Computed values

Task: estimate the r2SCAN meta-GGA result for the V_Si–B complex in Ni2Si [Pnma] (B coordinated by 9 Ni) (remark: not checked against measurements).
Answer: interstitial B–vacancy binding energy without zero-point correction (positive = attractive) 2.95 eV and interstitial B–vacancy binding energy including zero-point energy (positive = attractive) 3.00 eV

Q: What does PBEsol on rescaled r2SCAN geometries give for the V_N–B complex in Nb4N3 [I4/mmm] (energetically preferred N site, 6 Nb in the coordination shell of B) (remark: not checked against measurements; includes the vacancy's move to another kind of site; a site further from the vacancy may bind it more)?
A: The interstitial B–vacancy binding energy without zero-point correction (positive = attractive) is -0.17 eV and the energy released when the vacancy captures an interstitial B atom (positive if exothermic, with r²SCAN zero-point correction) is -0.17 eV.

Task: estimate the PBEsol on rescaled r2SCAN geometries result for B trapped at a vacancy of P in MoP [P-6m2] (B next to 6 Mo) (remark: not checked against measurements).
Answer: interstitial B–vacancy binding energy without zero-point correction (positive = attractive) 4.28 eV and energy released when the vacancy captures an interstitial B atom (positive if exothermic, with r²SCAN zero-point correction) 4.30 eV